{"formula": "InN2O6F", "sg": "C2/m, No. 12", "xc": "r²SCAN+rVV10", "cell volume per atom [Å³ per atom]": 14.1}
{"formula": "Na(H2S)(SeH)", "sg": "C2/m", "xc": "r²SCAN+rVV10", "cell volume per atom [Å³ per atom]": 22.7}